{"formula": "bare α-Al2O3(0001)", "case": "ordered monolayer of the carboxylic acid C13H10O2 (R-COOH → RCOO* + H*, R = biphenyl-4-yl, H* on a surface anion), 2.56 molecules per nm², 1 per cell", "xc": "rev-vdW-DF2", "remark": "not checked against measurements", "ΔE_rxn per molecule (vs uncoated surface + gas, negative if favourable) [eV]": -2.76, "reaction energy per unit area relative to the uncoated surface and gas-phase molecules (negative = favorable) [eV/nm²]": -7.1}
{"formula": "(110) face of bare molybdenum", "case": "ordered monolayer of the carboxylic acid C12H24O2 (R-COOH → RCOO* + ½ H2, R = undecyl), 4.09 molecules per nm², 2 per cell", "xc": "r²SCAN+rVV10 on rev-vdW-DF2 geometries", "remark": "not checked against measurements; a carboxylate has bent over, and binds through its carbon too", "ΔE_rxn per molecule (vs uncoated surface + gas, negative if favourable) [eV]": -3.30}
{"formula": "(100) face of bare copper", "case": "ordered monolayer of the thiol C12H10S (R-SH → RS* + ½ H2, R = biphenyl-4-yl), 4.51 molecules per nm², 2 per cell", "xc": "r²SCAN+rVV10 on rev-vdW-DF2 geometries", "remark": "not checked against measurements; without the metal adatoms that real thiolates bind", "ΔE_rxn per molecule (vs uncoated surface + gas, negative if favourable) [eV]": -2.48}
{"formula": "pristine m-HfO2(001)", "case": "ordered monolayer of the amine C12H27N (R-NH2 → RNH2*, R = dodecyl), 3.79 molecules per nm², 1 per cell", "xc": "r²SCAN+rVV10 on rev-vdW-DF2 geometries", "remark": "not checked against measurements", "ΔE_rxn per molecule (vs uncoated surface + gas, negative if favourable) [eV]": -2.68}
{"formula": "bare W(110)", "case": "ordered monolayer of the alcohol C12H26O (R-OH → RO* + ½ H2, R = dodecyl), 4.04 molecules per nm², 2 per cell", "xc": "r²SCAN+rVV10 on rev-vdW-DF2 geometries", "remark": "not checked against measurements", "ΔE_rxn per molecule (vs uncoated surface + gas, negative if favourable) [eV]": -2.59, "bare-substrate work function [eV]": 5.01}
{"formula": "(0001) face of bare ruthenium", "case": "ordered monolayer of the phosphonic acid C12H27O3P (R-PO(OH)2 → RPO3* + H2, R = dodecyl), 4.54 molecules per nm², 2 per cell", "xc": "rev-vdW-DF2", "remark": "not checked against measurements", "ΔE_rxn per molecule (vs uncoated surface + gas, negative if favourable) [eV]": -2.89, "reaction energy per unit area relative to the uncoated surface and gas-phase molecules (negative = favorable) [eV/nm²]": -13.1, "bare-substrate work function [eV]": 5.34}
{"formula": "bare (101)-oriented anatase TiO2 substrate", "case": "ordered monolayer of the amine C6H7N (R-NH2 → RNH2*, R = phenyl), 5.17 molecules per nm², 2 per cell", "xc": "r²SCAN+rVV10 on rev-vdW-DF2 geometries", "remark": "not checked against measurements", "ΔE_rxn per molecule (vs uncoated surface + gas, negative if favourable) [eV]": -1.17}